Computed values

| Compound | Symmetry | Case | Method | Remark | Result |
|---|---|---|---|---|---|
| LaIr₂Al₃ | Cmcm | - | r2SCAN | - | cell length a 10.01 Å; b-axis lattice constant 7.903 Å; c-axis length 5.603 Å |
| Al₂AsSb | P3m1 | (11-20) face, film 10.4 angstroms in thickness | LDA | doubtful: it includes the strain energy of another functional's geometry | surface energy γ 0.64 J m-2 |
| potassium hexafluoroiridate(V) | R-3m | (11-20) face, film 15.2 angstroms in thickness | LDA | - | magnetic moment 0.25 μB per atom |
| Hf₂S₂SeTe | Pm | indium substituting for hafnium (next to 2 S, 2 Se and 2 Te), 1-in-8 replacement | r²SCAN+rVV10 | - | calculated highest occupied to lowest unoccupied eigenvalue gap 0.000 eV |
| HfWO4 | Cmmm | (100) surface, 6.8 Å film | PBEsol | - | surface energy γ 0.83 J m-2 |
| FeRh3Al2 | P4/mmm | - | N12 | - | magnetic moment 0.66 μB per atom |
| Ti₄TaRu₅ | P4/mmm | (101) face, film 12.0 angstroms in thickness | r2SCAN | - | surface energy γ 3.03 J m-2 |
| CaIn2Ir4Sn4 | - | (001) film, about 14 Å thick (on the ordered crystal's own axes), with Ge for the outermost Sn | r2SCAN | - | work function 4.94 eV |
| Ga₅AlN₃As₃ | P31m | - | PET-MAD-S 1.6 (machine-learned potential) | - | bulk modulus 103 GPa |
| pyrope (Mg₃Al₂Si₃O₁₂) | - | neutral aluminum on the silicon site, 80-atom simulation cell, with respect to the elemental phases | PBEsol+D3(BJ) | doubtful: it includes the strain energy of another functional's geometry | defect formation enthalpy ΔH_f 2.70 eV |
| Sc₆WSb₂ | P-62m | (10-10) face, film 19.6 angstroms in thickness | HSE06 | doubtful: it includes the strain energy of another functional's geometry | surface energy γ 1.00 J m-2 |
| GaSF | Pnnm | arsenic substituting for sulfur, 1-in-8 replacement | rVV10 | - | total spin magnetic moment of the cell 1 μB; maximum atom-resolved spin moment 0.390 μB |
| Cs3K2NaP3H3 | R3 | - | r2SCAN | - | average electron effective mass 0.37 m_e |
| Ag₂CuInSe₄ | I-42m | (100) face, film 7.1 angstroms in thickness | r²SCAN+SOC | - | D(E) averaged from about 0.2 eV below to about 0.2 eV above E_F 0.387 states/eV per atom |
| Y₂Cu₃Si | Pmm2 | - | r2SCAN | - | cell length a 3.677 Å; b-axis lattice constant 4.106 Å; c-axis length 7.301 Å |
| Li2SiS3 | Imm2 | - | DD-RSH-CAM | - | median optical transition energy E_med 8.810 eV |